{"formula": "Ga2BeTi6", "sg": "P-62m, no. 189", "xc": "r2SCAN", "density [g cm⁻³]": 5.10, "energy above the convex hull of competing phases [meV/atom]": 51, "cohesive energy per atom [eV per atom]": 4.47, "DOS at the Fermi level [per eV per atom]": 1.02}
{"formula": "TlBi2O4Br", "sg": "P4/nmm", "xc": "r2SCAN+rVV10", "density [g cm⁻³]": 9.09, "energy above the convex hull of competing phases [meV/atom]": 126, "cohesive energy per atom [eV per atom]": 3.61, "DOS at the Fermi level [per eV per atom]": 0.10}
{"formula": "NbTi2Br6", "sg": "P-1, no. 2", "xc": "r2SCAN+rVV10", "density [g cm⁻³]": 4.90, "cohesive energy per atom [eV per atom]": 4.04}
{"formula": "NiLi2O3", "sg": "C2/m, no. 12", "xc": "r2SCAN", "density [g cm⁻³]": 4.24, "energy above the convex hull of competing phases [meV/atom]": -81, "cohesive energy per atom [eV per atom]": 4.39}
{"formula": "Ti2CrIr3Ga3", "sg": "P63/mcm", "xc": "PBE", "density [g cm⁻³]": 11.67, "energy above the convex hull of competing phases [meV/atom]": 45, "cohesive energy per atom [eV per atom]": 5.47, "DOS at the Fermi level [per eV per atom]": 0.62}
{"formula": "tetragonal Rb2TeI6", "xc": "r2SCAN+rVV10", "density [g cm⁻³]": 4.59, "energy above the convex hull of competing phases [meV/atom]": -54, "cohesive energy per atom [eV per atom]": 2.32}
{"formula": "2H-TaS2", "sg": "P63/mmc", "xc": "optB86b-vdW", "density [g cm⁻³]": 7.09, "DOS at the Fermi level [per eV per atom]": 0.79, "experiment": "density 6.86 g/cm³ (hexagonal)"}
{"formula": "IrCsO2", "sg": "R-3m, no. 166", "xc": "r2SCAN+rVV10", "density [g cm⁻³]": 10.02, "energy above the convex hull of competing phases [meV/atom]": 172, "cohesive energy per atom [eV per atom]": 4.54}
{"formula": "GaHf5Sb3", "sg": "P6_3/mcm, no. 193", "xc": "PBE", "density [g cm⁻³]": 11.80, "cohesive energy per atom [eV per atom]": 5.29, "DOS at the Fermi level [per eV per atom]": 0.41, "experiment": "density 12.398 g/cm³ (hexagonal, X-ray density)"}
{"formula": "PbMgO3", "sg": "R3c", "xc": "r2SCAN", "density [g cm⁻³]": 7.70, "energy above the convex hull of competing phases [meV/atom]": -11, "cohesive energy per atom [eV per atom]": 4.40}
{"formula": "VTa3C4", "sg": "I4/mmm, no. 139", "xc": "r2SCAN", "density [g cm⁻³]": 12.40, "energy above the convex hull of competing phases [meV/atom]": 27, "cohesive energy per atom [eV per atom]": 8.02, "DOS at the Fermi level [per eV per atom]": 0.38}
{"formula": "Sr3PuN4", "sg": "Fmm2", "xc": "r2SCAN", "density [g cm⁻³]": 6.68, "energy above the convex hull of competing phases [meV/atom]": 3, "cohesive energy per atom [eV per atom]": 4.51}
{"formula": "BeMnSi", "sg": "P2_1/m, no. 11", "xc": "r2SCAN", "density [g cm⁻³]": 4.77, "energy above the convex hull of competing phases [meV/atom]": 231, "cohesive energy per atom [eV per atom]": 3.94}
{"formula": "VTlK2O4", "sg": "I-42m, no. 121", "xc": "r2SCAN+rVV10", "density [g cm⁻³]": 4.14, "energy above the convex hull of competing phases [meV/atom]": 93, "cohesive energy per atom [eV per atom]": 4.64}
{"formula": "Tb2(O2)3", "sg": "R-3c", "xc": "r2SCAN", "density [g cm⁻³]": 7.37, "energy above the convex hull of competing phases [meV/atom]": 170}
{"formula": "Cu3Co4MnO12", "sg": "Im-3", "xc": "r2SCAN", "density [g cm⁻³]": 6.43, "cohesive energy per atom [eV per atom]": 4.47, "DOS at the Fermi level [per eV per atom]": 0.396}